DFT-r2SCAN predicts that U$_3$CuO$_{10}$ [No. 2] (at 600 K) has an a-axis lattice thermal conductivity of a single 100 nm grain of 1.9 W/(m·K), a single-grain lattice thermal conductivity κ$_l$ (b axis, 100 nm grain) of 1.7 W/(m·K) and a phonon thermal conductivity in the c direction inside one 100 nm grain of 2.1 W/(m·K).
DFT-r2SCAN gives Rb2PtF6 [P-3m1] (at 300 K) an a-axis lattice thermal conductivity of a single 100 nm grain of 0.94 W/(m·K), a single-grain lattice thermal conductivity κ$_l$ (b axis, 100 nm grain) of 0.94 W/(m·K) and a phonon thermal conductivity in the c direction inside one 100 nm grain of 0.80 W/(m·K).